First-principles data

crystal  system  method  remark  result
amorphous InGaZnO4 generated with a cooling rate of 3 K/ps  O atom (bonded to 1 In and 3 Zn; to 1 In and 4 Zn without the defect; 2.75 Å from the defect) at an O vacancy holding one H (charge -1; as H on metal; the missing O was bonded to 2 In and 1 Zn; nearest metals In at 1.8 Å, In at 1.9 Å, Zn at 2.2 Å, Ga at 3.3 Å and Zn at 3.5 Å)  LAK on r2SCAN geometries  such values missed their lab check; a learned potential made the glass; it may ionize in a larger cell; metals trap two of the electrons, and in HSE06 such forms are almost never as stable as charge +1  oxygen-17 quadrupolar coupling C_Q 2.00 MHz
a-In-Zn-O (cation ratio In:Zn = 1:3)  O atom (bonded to 2 In and 2 Zn; 3.52 Å from the defect) at interstitial H (charge +1; as a hydroxyl; nearest metals Zn at 2.2 Å, Zn at 2.5 Å, In at 2.7 Å, In at 2.8 Å and Zn at 2.8 Å)  LAK on r2SCAN geometries  such values missed their lab check; a learned potential made the glass  oxygen-17 quadrupolar coupling C_Q -3.75 MHz
amorphous In-Zn oxide (In:Zn = 2:1)  O atom (bonded to 4 In; 3.85 Å from the defect) at interstitial H (charge -1; as a hydroxyl; nearest metals In at 2.4 Å, In at 2.7 Å, In at 2.7 Å, In at 3.3 Å and In at 3.4 Å)  LAK on r2SCAN geometries  such values missed their lab check; a learned potential made the glass; it may ionize in a larger cell; metals trap two of the electrons, and in HSE06 such forms are almost never as stable as charge +1  oxygen-17 quadrupolar coupling C_Q 2.81 MHz
amorphous In-Ga-Zn oxide (In:Ga:Zn = 1:3:6)  O atom (bonded to 1 In, 1 Ga and 2 Zn; to 1 In, 1 Ga and 1 Zn without the defect; 3.36 Å from the defect) at interstitial H (charge -1; as H on metal; nearest metals Zn at 1.7 Å, Ga at 1.9 Å, Ga at 2.8 Å, In at 2.8 Å and Zn at 2.9 Å)  LAK on r2SCAN geometries  such values missed their lab check; a learned potential made the glass; usually not the lowest form at this charge  oxygen-17 quadrupolar coupling C_Q 3.02 MHz
amorphous In-Ga-Zn-O (In:Ga:Zn = 2:1:1)  O atom (bonded to 2 In and 1 Ga; 2.76 Å from the defect) at an O vacancy (charge +2; the missing O was bonded to 2 Ga and 1 Zn; nearest metals Ga at 1.8 Å, Zn at 1.9 Å, Ga at 2.7 Å, Ga at 2.7 Å and Ga at 3.4 Å)  DFT-r2SCAN  such values missed their lab check; a learned potential made the glass  oxygen-17 quadrupolar coupling C_Q 5.76 MHz; quadrupolar asymmetry 0.42
a-Ga-Zn-O (cation ratio Ga:Zn = 5:1)  O atom (bonded to 3 Ga; 2.64 Å from the defect) at an O vacancy holding two H (charge +2; as one H on metal and a hydroxyl; the missing O was bonded to 3 Ga; nearest metals Ga at 1.6 Å, Ga at 2.6 Å, Ga at 3.0 Å, Ga at 3.3 Å and Ga at 3.3 Å)  HSE06 on r2SCAN geometries  such values missed their lab check; a learned potential made the glass; the sign means little, as η is near 1  oxygen-17 quadrupolar coupling C_Q 4.59 MHz
a-In-Ga-O (cation ratio In:Ga = 3:1)  O atom (bonded to 3 In and 1 Ga; 3.04 Å from the defect) at interstitial H (charge -1; as a hydroxyl; nearest metals Ga at 2.4 Å, In at 2.6 Å, In at 2.7 Å, In at 2.8 Å and In at 2.9 Å)  DFT-r2SCAN  such values missed their lab check; a learned potential made the glass; metals trap two of the electrons, and in HSE06 such forms are almost never as stable as charge +1; includes a lasting rearrangement of the glass  oxygen-17 quadrupolar coupling C_Q -2.74 MHz; quadrupolar asymmetry 0.32
amorphous In-Ga-Zn-O (In:Ga:Zn = 1:4:1)  O atom (bonded to 3 Ga; 3.95 Å from the defect) at an O vacancy (charge +2; the missing O was bonded to 2 Ga and 1 Zn; nearest metals Ga at 1.6 Å, Ga at 2.4 Å, Zn at 2.7 Å, Ga at 3.0 Å and Ga at 3.5 Å)  DFT-r2SCAN  such values missed their lab check; a learned potential made the glass; includes a lasting rearrangement of the glass  oxygen-17 quadrupolar coupling C_Q 5.87 MHz; quadrupolar asymmetry 0.20